DFT results

prereaction adduct in the vapor-phase silylation InF₃ + Si₂H₆ → In(SiH₃)F₂ + SiH₃F, in the singlet electronic state
functional: ωB97X-D3(BJ)
In-F distance (bond that the reaction breaks): 1.96 Å
In-F Mayer bond order (bond that the reaction breaks): 0.74
Si-Si distance (bond that the reaction breaks): 2.34 Å
Si-Si Mayer bond order (bond that the reaction breaks): 0.92
In-Si distance (bond that the reaction forms): 3.10 Å
In-Si Mayer bond order (bond that the reaction forms): 0.15

pre-reaction complex of the gas-phase protolysis InF₃ + CH₃OH → In(CH₃O)F₂ + HF, in the singlet electronic state
functional: ωB97X-D3(BJ)
In-F distance (bond that the reaction breaks): 1.95 Å
In-F Mayer bond order (bond that the reaction breaks): 0.82
H-O distance (bond that the reaction breaks): 0.97 Å
H-O Mayer bond order (bond that the reaction breaks): 0.94
In-O distance (bond that the reaction forms): 2.23 Å
In-O Mayer bond order (bond that the reaction forms): 0.34

gas-phase InF₃ + BH₃ ligand-exchange product complex before dissociation into InHF₂ and BH₂F, in the singlet electronic state
functional: ωB97X-D3(BJ)
In-F distance (bond that the reaction breaks): 2.14 Å
In-F Mayer bond order (bond that the reaction breaks): 0.35
B-H distance (bond that the reaction breaks): 3.92 Å
B-H Mayer bond order (bond that the reaction breaks): 0.00
In-H distance (bond that the reaction forms): 1.67 Å
In-H Mayer bond order (bond that the reaction forms): 0.97

gaseous InFBr⁻, singlet, anion of: bromofluoroindium
functional: ωB97X-D3(BJ)
In-F distance: 2.065 Å
In-Br distance: 2.713 Å
Br-In-F angle: 97 degrees

gaseous InF3(NCMe), NCMe: acetonitrile
functional: PBE0-D3(BJ)
In-F distance (centre to ligand): 1.942 Å
In-N distance (centre to ligand): 2.263 Å
intrinsic atomic orbital charge on the central In: 1.62 e
Bader charge on the central In: 2.08 e